Computed values

crystal, space group, theory, remark, energy relative to the composition-weighted average of In3GaTe2SeS and Al3GaTe2SeS in their Cm forms [meV atom⁻¹]
Al2InGaTe2SeS, Cm, OFR2, doubtful: it includes the strain energy of another functional's geometry, -6.326
AlIn2GaTe2SeS, Cm, HISS, doubtful: it includes the strain energy of another functional's geometry, 1.350